First-principles data

With HISS, we obtain for V_O–N complex near the a-Al2O3/a-InGa3Zn2O8 interface (distance from interface 1 into the amorphous Al2O3: 1.2 Å) (remark: one site in one model; the passivant doesn't stay bonded at the defect; includes a wider rearrangement of the stack; an unsure charge correction; the same calculation in HSE06 missed its lab check) a (+5/+4) charge transition level above the VBM of amorphous InGa3Zn2O8 of 1.57 eV and a (+4/+1) charge transition level above the VBM of amorphous InGa3Zn2O8 of 2.00 eV.